Computed values

GaMe3 adsorbed on bare diamond(100), with symmetric dimers (2×1), non-dissociative adsorption, θ = 0.99 nm⁻²; r²SCAN+rVV10 (remark: partly dissociated, with a bond stretched by over 18%; at best metastable, as a reacted form is lower in r2SCAN+rVV10); deformation energy of the surface 3.37 eV; deformation energy of the adsorbate 4.48 eV; interaction energy of the deformed adsorbate and surface -11.02 eV; nonlocal dispersion term of the adsorption energy -0.60 eV
a Si dangling bond (backed by two Si and one Ge) with added F near the interface of nitrided SiO2 on Si0.75Ge0.25(110) strained to Si, 0.7 Å into the Si0.75Ge0.25 from interface 1; HSE06 (remark: one site in one model; the site was built around H, so may be tight; a lower structure may be missing; not checked against measurements); binding energy (positive if bound) relative to interstitial F 9.4 Å into the Si0.75Ge0.25 (Fermi level at the VBM of Si0.75Ge0.25) 2.72 eV; binding energy (positive if bound) relative to interstitial F 9.4 Å into the Si0.75Ge0.25 (Fermi level at mid-gap of Si0.75Ge0.25) 3.17 eV; binding energy (positive if bound) relative to interstitial F 9.4 Å into the Si0.75Ge0.25 (Fermi level at the CBM of Si0.75Ge0.25) 2.65 eV
zinc-blende ZnTe, fluorine diffusing interstitially, path: the lowest for long-range travel, charge -1; r²SCAN (remark: not checked against measurements); migration barrier at a hydrostatic volume change of -1.5% 0.924 eV; migration barrier at a hydrostatic volume change of +1.5% 0.937 eV; migration barrier at -2% biaxial strain in the (001) plane in the most favourable orientation 0.847 eV; migration barrier at +2% biaxial strain in the (001) plane in the most favourable orientation 0.811 eV; migration barrier at -1% strain under uniaxial stress along [110] in the most favourable orientation 0.915 eV; migration barrier at +1% strain under uniaxial stress along [110] in the most favourable orientation 0.860 eV
β-Si3N4(0001) with 6.0 F and 6.0 NH per nm², etch step (*N)2SiF2 + CH3F(g) → (*N)SiF3 + *N(CH3) (CH3F breaking the Si-N back bond; once the site has reacted with 1 HF; the site also has a dative bond to *NH2), 1.50 nm² cell; r²SCAN+rVV10 (remark: charges from the smooth valence density); total Bader charge of the atoms that came from the gas (at the transition state) -0.25 e; total Bader charge of the atoms that came from the gas (with the products adsorbed) -0.45 e
bare (110)-oriented RuAl surface, ordered monolayer of the phosphonic acid C11H26NO3P (R-PO(OH)2 → RPO3H* + ½ H2, R = 11-aminoundecyl), grafting density 3.99 molecules/nm², 1 per simulation cell; rev-vdW-DF2 (remark: this kind of calculation missed its lab check; r2SCAN+rVV10's magnetism here may be an artefact; such changes were mostly too negative); change in work function on coating -2.04 eV
BH2 adsorbed on Mo(321) with an B precoverage of 16.2 nm⁻², A = 1.11 nm²; rev-vdW-DF2 (remark: this method missed its lab check on clean surfaces; the search may have missed a lower arrangement of the layer); formation energy (against BH3(g) and H2(g)) -2.20 eV; change in adsorption energy from the clean surface (positive if weaker) 0.55 eV
B1 MgO, titanium-vacancy pair (Ti(Mg)–V(Mg)), charge -1, spin 1/2, about Cs symmetry, nucleus: Mg with 6 O at 2.09 to 2.12 Å, 3.04 Å from the atom with the most spin, mean of 2 alike; r²SCAN on HSE06 geometries (remark: the isotropic part lacks core polarization); isotropic ²⁵Mg hyperfine coupling a -0.38 MHz; axial ²⁵Mg hyperfine coupling b (A∥ = a + 2b) -0.15 MHz
am-Ga2O3, Ga atom (bonded to 4 O; 3.34 Å from the defect) at interstitial H (charge -1; as a hydroxyl; nearest metals Ga at 2.4 Å, Ga at 2.5 Å, Ga at 2.7 Å, Ga at 3.3 Å and Ga at 3.3 Å); r²SCAN (remark: not checked against measurements; a learned potential made the glass; metals trap two of the electrons; includes a lasting rearrangement of the glass; without the cell's charged background, about 0.2 eV higher per unit of positive charge; with the core hole its sign may differ); initial-state Ga 1s binding-energy shift (relative to its element's mean in the defect-free film) -0.03 eV; initial-state Ga 1s binding-energy shift (relative to the same atom without the defect) 0.01 eV
aluminum on the silicon site near the Si4O5N2/silicon(001) interface, site with 1 N and 3 O neighbors in amorphous Si4O5N2, 1.5 Å away from interface 2; HISS (remark: one site in one model; shallow levels aren't counted); stable charge across the gap of Si -1 e
α-quartz SiO2 in #154, arsenic-sulfur pair (As(Si)–S(O)), charge 0, spin 1/2, about C1 symmetry, nucleus: O with 1 Si at 1.63 Å and 1 As at 1.75 Å, 3.2 Å from the atom with the most spin; PBEsol on HSE06 geometries; isotropic ¹⁷O hyperfine coupling a -28.2 MHz; axial ¹⁷O hyperfine coupling b (A∥ = a + 2b) -5.32 MHz; quadrupole coupling eQVzz/h of ¹⁷O -7.09 MHz; net spin on the atom (in its Voronoi cell) 0.030 electrons
GaF3(01-12) with one added GaF3 unit, ligand transfer F* + Hacac → acac* + HF, which hands acac to the added Ga atom (originally bonded to 6 F), 2.01 nm² cell; r²SCAN+rVV10; Bader charge of the reacting Ga atom at the transition state 2.16 e; Bader charge of the reacting F atom at the transition state -0.72 e; Bader charge of the reacting H atom at the transition state 0.68 e
amorphous ZrF4 (a-ZrF4), reaction ZrH2* + 2 F* → Zr vacancy + ZrH2F2(g) at a top Zr atom (originally bonded to 6 F), cell area 1.39 nm²; ωB97M-V//r²SCAN+rVV10 (remark: not checked against measurements; one site of one small amorphous model); desorption energy of the etch product 3.26 eV
monoclinic ZrO2, iridium atom occupying a zirconium lattice site (Ir(Zr)), charge 0, spin 1/2, about C1 symmetry, nucleus: O with 1 Ir at 1.98 Å and 2 Zr at 2.08 to 2.11 Å, 1.98 Å from the atom with the most spin; r²SCAN on HSE06 geometries (remark: in a test radical the isotropic part was over 25% off the all-electron value); isotropic ¹⁷O hyperfine coupling a -3.72 MHz; axial ¹⁷O hyperfine coupling b (A∥ = a + 2b) -4.68 MHz
polar orthorhombic ZrO2 (space group 29) with cation-site Tm at 6.25% and compensating O vacancies on 1.56% of the O sublattice, zero external stress, one Zr30Tm2O63 SQS supercell, one domain, index 1 for the long axis and 3 for the polar axis, pointing along P relative to fluorite; GGA-PBEsol (remark: not checked against measurements); elastic constant C11 349 GPa; elastic constant C22 364 GPa; elastic constant C33 360 GPa; elastic constant C23 125 GPa; elastic constant C13 114 GPa; elastic constant C12 145 GPa
interstitial O near the interface of amorphous HfO2 on amorphous InGaZnO4, 3.8 Å into the amorphous HfO2 from interface 1, bonded to 3 Hf at charge +2, bonded to 1 Ga + 2 Hf + 1 In at charge -2; HSE06 (remark: one site in one model; the defect moves or rebonds away from this site; this method missed its lab check); isotropic O-17 hyperfine coupling of the atom with the most spin (charge state +1) -49.5 MHz
IrAl in #221, substrate-free layer, 5.08 nm thick, parallel to the (110) plane, thickness of 24 atomic planes; r²SCAN (remark: not checked against measurements); excess energy over the bulk crystal (0 K) 0.065 eV/atom; excess energy per nominal surface area (0 K) 1.97 J/m²
Co substituting for Al at the Σ11 (113)[1-10] symmetric tilt grain boundary of L1₂ Al3Sc, segregant areal density 1.81 nm^-2; PBEsol + Landauer transport (remark: the same calculation in r2SCAN missed its lab check on pure metals' clean boundaries; the solute hardly binds there; the solute's site lies off the boundary plane; what a magnetic solute adds depends strongly on the functional; the functionals differ on the solute's moment; may not be converged); specific resistance added to the clean boundary's 0.15 fΩ m²; specific resistance 1.86 fΩ m²; mean electron reflection probability 51.8 %; Landauer conductance per area 0.2775 ×10¹⁵ S/m²
amorphous indium gallium oxide with an atomic In:Ga ratio of 1:2, O atom (of a hydroxyl; neighbours Ga at 1.93 Å (which has 5 O), In at 2.41 Å (7 O); H at 0.971 Å; 0.97 Å from the defect) at interstitial H (charge +1; as a hydroxyl; nearest metals Ga at 2.3 Å, In at 2.7 Å, Ga at 3.1 Å, In at 3.3 Å and Ga at 3.3 Å), smeared by 1 eV, energy axis anchored to the peak position measured for ZnO; r²SCAN with half a core hole (remark: such values missed their lab check; a learned potential made the glass); onset of the O K-edge absorption (where the cross-section reaches 0.25 Mb) 534.14 eV; centroid of the O K-edge absorption (over 528 to 548 eV) 539.75 eV; peak energy of the O K-edge absorption (1st of 3 peaks) 536.9 eV; peak energy of the O K-edge absorption (2nd of 3 peaks) 539.2 eV; peak energy of the O K-edge absorption (3rd of 3 peaks) 546.2 eV
normal spinel MgAl2O4, zirconium atom occupying an aluminum lattice site (Zr(Al)); DD-RSH-CAM (remark: less sure for a partly filled d or f shell; the host's gap may be too wide; this method missed its lab check); transition level above valence band (+1/0) 7.12 eV; transition level below conduction band (+1/0) 2.11 eV; transition level above valence band (0/-1) 8.19 eV; transition level below conduction band (0/-1) 1.05 eV; transition level above valence band (-1/-2) 8.83 eV; transition level below conduction band (-1/-2) 0.40 eV
W_Ti at the coincidence-site interface between C54 TiSi2(001) and WC-structure TaN(0001) terminated by Ta, interfacial area of 1.38 nm² per solute, 7:19 surface-cell matching, rotated 4.2°, strains of -1.2% and -1.8% applied to TaN, a the shortest and c the longest lattice axis; GGA-PBEsol (remark: the same calculation in r2SCAN missed its lab check; an idealized interface, with no sites tried inside the TaN; the conductor would break within itself first); Rice-Wang change in the work of separation per solute atom (negative if embrittling) (solute on the TiSi2 fracture surface) 0.28 eV
diamond-cubic Ge in #227, indium-nitrogen pair (In(Ge)–N(Ge)), most stable configuration of each charge state; r²SCAN; relaxation volume (charge 0) -15.2 Å³; slope of the formation energy with tensile biaxial strain in the (001) plane (charge 0) 89 meV/%; slope of the formation energy with tensile strain under uniaxial stress along [110] (charge 0, minimum over orientations) 40 meV/%; slope of the formation energy with tensile strain under uniaxial stress along [110] (charge 0, maximum over orientations) 47 meV/%
first transition state for cleavage of the Ge–Si bond in the SiGe cluster model GeH(OH)2-SiH3 by NH2O⁻ in aqueous solution, 3 further explicit waters, etchant at 1 mol/L, associative path; at this point: Ge-O forms and H transfer; ωB97M-V/SMD//B3LYP-D4; Ge-Si Wiberg bond order (bond to the leaving group) 0.94; intrinsic atomic orbital charge on the central Ge 1.00 e; intrinsic atomic orbital charge on the leaving Si 0.41 e; Ge-O Wiberg bond order (forming bond) 0.11
bare GaP (110) surface, reaction AsH2C(CH3)3(g) → AsHC(CH3)3* + H* (dissociative adsorption; AsHC(CH3)3 goes to the Ga atom and H to the P atom) at two bonded surface atoms (bare Ga and bare P), simulation cell of area 1.25 nm²; r²SCAN+rVV10 (remark: this method missed its lab check on barriers); activation barrier (from the adsorbed state) 1.08 eV; transition-state energy (relative to the separated reactants) -0.01 eV; reverse barrier 1.12 eV
pristine C54 TiSi2(001), surface Ti atom (bonded to 8 Si, and to F of the adsorbate; 0.2 Å above the adsorbate-free surface's top heavy atom; one of 2 alike) beside reacted SF4 (split into S (on Si and Ti), 3 × F (on Ti) and F (on Si and Ti)), at a coverage of 0.64/nm²; r²SCAN ΔSCF on r²SCAN+rVV10 geometries (remark: its lab check passed, but had no case like this; the thin slab distorts; the surface is metastable, as it has a lower form; its calibration, in a metal, may not carry over; other products may be lower); core-level Ti 2p3/2 binding energy (from the Fermi level, calibrated to one measured line) 454.49 eV